{"formula": "orthorhombic ordered SrMg2.5Zn2.5", "sg": "Pmmm", "xc": "r2SCAN", "remark": "metallic, and in good metals electrons carry most of the heat", "B/G ratio": 1.35, "longitudinal sound velocity [km s⁻¹]": 4.63, "shear sound velocity [km s⁻¹]": 2.83, "average speed of sound [km s⁻¹]": 3.13, "Debye temperature θD [K]": 331, "minimum lattice contribution to the thermal conductivity [W/m·K]": 0.73}